DFT results

TASK predicts that the (110) surface of Fe₂HfGe (Fm3̄m, no. 225) (16.7 Å slab) (remark: doubtful) has a largest spin moment on one atom of 2.662 μB.
DFT (LDA) predicts that alpha-copper(II) orthovanadate has a largest spin moment on one atom of 0.589 μB.
hybrid DFT (HSE06) gives the (001) surface of IrLi₂Na₂O₄ (C2/m, no. 12) (6.0 Å slab) a largest spin moment on one atom of 0.591 μB.
rMS-RPBEl predicts that BaRuSbO6 (P312) has a largest spin moment on one atom of 1.982 μB.
DFT (r2SCAN) gives a neutral vacancy on the Ca sublattice in potassium calcium chloride (Cmcm, no. 63) (30 atoms per supercell) (remark: doubtful: the cell, or its vacuum, may be too small for this result) a largest spin moment on one atom of 0.444 μB.
HISS gives RuMg₃O₆ (R3̄, no. 148) a largest spin moment on one atom of 1.899 μB.
DFT (r2SCAN) gives HoNaS₂ (R3̄m, no. 166) (remark: not the ground state) a largest spin moment on one atom of 3.961 μB.
r2SCAN+SOC predicts that VTa₂O₆ (P3̄1m, no. 162) has a largest spin moment on one atom of 2.571 μB and a largest orbital moment on one atom, in size of 0.045 μB.
HISS predicts that V₂HfSr₃O₉ (P3̄m1, no. 164) has a largest spin moment on one atom of 0.854 μB.
hybrid DFT (HSE06) predicts that the (11-20) surface of CrAlF6 (R-3) (5.0 Å film) has a largest spin moment on one atom of 2.430 μB.
DFT-PBEsol gives Sr3Zr2RuO9 (P4/mmm) (remark: doubtful) a largest spin moment on one atom of 1.102 μB.
hybrid DFT (HSE06) gives Co substituting for Cu in Ag2CuAlSe4 (I-4) (1 in 4) a largest spin moment on one atom of 2.264 μB.
DFT-PBEsol gives Ti₂ZnMnO₆ (R3, no. 146) a largest spin moment on one atom of 4.019 μB.
DFT (LDA) gives SrCuCl4 (I4/mcm) a largest spin moment on one atom of 0.325 μB.
DFT (r2SCAN) gives a neutral S-on-N antisite (site 2 of 3) in VS2N3Br2 (P-1) (32-atom cell) (remark: doubtful: differences from other cells or methods may come from unequal k-meshes, smearings or other settings) a largest spin moment on one atom of 0.947 μB.
DFT (r2SCAN) gives a neutral vacancy on the Mg sublattice in SnMgK₂Te₄ (I4̄2m, no. 121) (32 atoms per supercell) a largest spin moment on one atom of 0.246 μB.
DFT (r2SCAN) gives In₄MnMgS₈ (R3m, no. 160) a largest spin moment on one atom of 4.371 μB.
LDA+U predicts that calcite-type FeBO3 (R-3c) has a largest spin moment on one atom of 4.219 μB. Experimentally, it has an ordered moment of 4.7 μB (for Fe, 77 K).
DFT (r2SCAN) predicts that GaMo₄Se₈ (I4̄m2, no. 119) has a largest spin moment on one atom of 0.212 μB.
EV93 gives a substitutional P impurity at the O site (4-fold site) in CrRbS₂O₈ (P3̄, no. 147) (1 of 24 replaced) a largest spin moment on one atom of 2.828 μB.
hybrid DFT (HSE06) predicts that TbNaS₂ (R3̄m, no. 166) has a largest spin moment on one atom of 5.985 μB.
hybrid DFT (HSE06) predicts that a (111)-oriented film of In₂Ti₆N (roughly 10 angstroms thick, using the ordered phase's crystallographic axes, outermost indium atoms replaced by aluminum) has a largest spin moment on one atom of 0.979 μB.
DFT-PBEsol gives the (100) surface of americium oxychloride (P4/nmm, no. 129) (7.9 Å slab) a largest spin moment on one atom of 5.337 μB.
DFT (r2SCAN) gives the (100) surface of V₃SrO₈ (C2/m, no. 12) (4.3 Å slab) a largest spin moment on one atom of 0.424 μB.